1. Nb4CuC2S [P-6m2]: r2SCAN electrons per atom (filled shells, Nb 4d) 4.1, band centre from the Fermi level (filled shells, Nb 4d) -3.52 eV, electrons per atom (filled shells, Cu 3d) 9.6, band centre from the Fermi level (filled shells, Cu 3d) -2.97 eV, electrons per atom (filled shells, C 2p) 3.2, band centre from the Fermi level (filled shells, C 2p) -4.78 eV
2. Zr3Ge [I-4]: r2SCAN electrons per atom (filled shells, Zr 4d) 3.1, band centre from the Fermi level (filled shells, Zr 4d) -1.35 eV, electrons per atom (filled shells, Ge 4s) 1.3, band centre from the Fermi level (filled shells, Ge 4s) -8.83 eV, electrons per atom (filled shells, Ge 4p) 3.1, band centre from the Fermi level (filled shells, Ge 4p) -2.71 eV